Simulation summary

OH-terminated amorphous SiO<sub>2</sub> (4.1 OH nm⁻²), reaction O-H* + Ru(acac)3 → O-Ru(acac)2* + Hacac (Ru(acac)3 = tris(acetylacetonato)ruthenium) at a full inhibitor layer of (dimethylamino)trimethylsilane (bound by SiMe3(NMe2) + H* → SiC3H9* + C2H7N; 2.8 per nm²), less one molecule per cell,, 1.45 nm² periodic slab, gas held at 10 Pa / transition-state theory on HSE06-D3(BJ)//r2SCAN+rVV10 (remark: not checked against measurements; crowded by its periodic images; from a constrained structure, not a true saddle; one patch of a glass that a learned potential made; the slab has a lower form; the top may be a constrained point on the way into the layer; with estimated vibrations) / lg(r<sub>net</sub> / s⁻¹) per site, competing pathways excluded, T = 150 °C -17.5 / lg(r<sub>net</sub> / s⁻¹) per site, competing pathways excluded, T = 250 °C -15.0 / lg(r<sub>net</sub> / s⁻¹) per site, competing pathways excluded, T = 350 °C -13.3
amorphous HfO2 with 6.7 OH per nm², carrying the product of O-H* + Ru(C6H6)(chd) → O-Ru(C6H6)(chd·H)*, H2 adsorbed, 1.19 nm² cell / transition-state theory on r2SCAN+rVV10 (remark: not checked against measurements; one patch of a glass that a learned potential made) / Arrhenius activation energy of molecular desorption at 250 °C 0.04 eV / log10 of the prefactor of molecular desorption in s⁻¹ at 250 °C 12.8 / log10 of the molecular desorption rate constant in s⁻¹ at 150 °C 12.3 / log10 of the molecular desorption rate constant in s⁻¹ at 250 °C 12.4 / log10 of the molecular desorption rate constant in s⁻¹ at 350 °C 12.4 / log10 of the molecular desorption rate constant in s⁻¹ at 450 °C 12.4
clean W(110) surface, reaction SiH3(NSi2H6) → SiH3* + NSi2H6* at a full inhibitor layer of aniline (bound by aniline → C6H6N* + ½ H2; 2.7 per nm²), 1.48 nm² supercell / r2SCAN+rVV10 (remark: an unconfirmed saddle; other bonds change too) / q<sub>B</sub>(reacting Si, TS) from Bader charge analysis 1.13 e / q<sub>B</sub>(reacting N, TS) from Bader charge analysis -2.12 e
clean Ru(0001) surface, bis(ethylcyclopentadienyl)ruthenium adsorbed on a full inhibitor layer of chlorotrimethylsilane (bound by SiMe3Cl → SiC3H8Cl* + ½ H2; 2.5 per nm²), less one molecule per cell,, 1.57 nm² supercell / transition-state theory on optB88-vdW//r2SCAN+rVV10 (remark: not checked against measurements; a better pose may have been missed; the inhibitors move aside, over an unknown barrier; with estimated vibrations) / Arrhenius activation energy of molecular desorption at 250 °C 0.91 eV / log10 of the molecular desorption rate constant in s⁻¹ at 150 °C 7.7 / log10 of the molecular desorption rate constant in s⁻¹ at 250 °C 9.8 / log10 of the molecular desorption rate constant in s⁻¹ at 350 °C 11.1
Ge(100)-p(2×2) (bare surface, buckled dimers), (tert-butyl)phosphine adsorbed, 1.28 nm² supercell / rev-vdW-DF2//r2SCAN+rVV10 (remark: this method missed its lab check on desorption) / non-dissociative adsorption energy (negative if bound) -1.26 eV
H/O/TiN(111) with a full O layer on the next-layer N sites and an H:O ratio of 1:3, H sitting on O, reaction Ru(PhEt)(Et-chd) → Ru(PhEt)* + Et-chd (with further changes of bonds; Ru(PhEt)(Et-chd) = (1-ethyl-1,4-cyclohexadiene)(ethylbenzene)ruthenium), 0.93 nm² supercell / rev-vdW-DF2//r2SCAN+rVV10 (remark: r2SCAN+rVV10 missed its lab check on barriers; crowded by its periodic images; from a constrained structure, not a true saddle) / barrier height measured from the adsorbed state 1.33 eV
OH-terminated amorphous Al<sub>2</sub>O<sub>3</sub> (7.2 OH nm⁻²), bis(acetylacetonato)dioxomolybdenum adsorbed on a full inhibitor layer of acetylacetone (enol) (bound by Hacac + OH* → C5H7O2* + H2O; 3.6 per nm²), less one molecule per cell,, 1.11 nm² supercell / ωB97M-V//r2SCAN+rVV10 (remark: not checked against measurements; crowded by its periodic images; one patch of a glass that a learned potential made; the slab has a lower form) / non-dissociative adsorption energy (negative if bound) -1.22 eV
clean Cu(100) surface, MoCl5 adsorbed on a full inhibitor layer of (dimethylamino)trimethylsilane (bound by SiMe3(NMe2) → SiC5H14N* + ½ H2; 2.0 per nm²), less one molecule per cell,, 1.01 nm² supercell / transition-state theory on optB88-vdW//r2SCAN+rVV10 (remark: not checked against measurements; with estimated vibrations) / Arrhenius activation energy of molecular desorption at 400 °C 3.53 eV / log10 of the molecular desorption rate constant in s⁻¹ at 250 °C -16.5 / log10 of the molecular desorption rate constant in s⁻¹ at 400 °C -8.9 / log10 of the molecular desorption rate constant in s⁻¹ at 550 °C -4.1
Mo(110) surface covered by half a monolayer of oxygen on triply coordinated sites in a (2×1) pattern, reaction [C4H9S]* + MoCl5 → Cl* + [C4H9S]MoCl4 at a full inhibitor layer of butanethiol (bound by BuSH → C4H9S* + ½ H2; 5.0 per nm²), 1.82 nm² periodic slab, gas held at 10 Pa / transition-state theory on optB88-vdW//r2SCAN+rVV10 (remark: not checked against measurements; each molecule is taken to wait as the bound ion; the separated products may be too high; with estimated vibrations) / Arrhenius-form activation energy for release of the gaseous product from the surface at 400 °C 1.51 eV / base-10 logarithm of the product desorption rate constant in s⁻¹ at 400 °C 8.2
β-Si3N4(0001) with 6.0 OH and 6.0 NH per nm², carrying the product of O-H* + Mo(NtBu)2(NMe2)2 → O-Mo(NtBu)2(NMe2)* + HNMe2, reaction Mo(NtBu)2(NMe2)* + H2 → MoH(NtBu)2* + HNMe2, 1.50 nm² supercell / ωB97M-V//r2SCAN+rVV10 (remark: not checked against measurements; the precursor's own reaction is doubtful; the reference surface relaxed to a lower form; the slab has a lower form) / transition-state energy referenced to the reactants at infinite separation 1.48 eV / ΔE<sub>r</sub> for forming the adsorbed products from the non-interacting reactants -0.35 eV / ΔE<sub>r</sub> for non-interacting reactants going to non-interacting products 0.72 eV / reaction energy for desorption of the gaseous product 1.08 eV